First-principles data

Formula & Symmetry & Case & Theory & Result \\
\hline
GeSiO4 & F-43m & - & r²SCAN & ΔE_f -2.30 eV atom⁻¹ \\
Fe7PtPd6 & P4/mmm & (001) biaxial strain, ε = +0.75% & SevenNet-l3i5 (machine-learned potential) & mean atomic volume 14.2 Å³/atom \\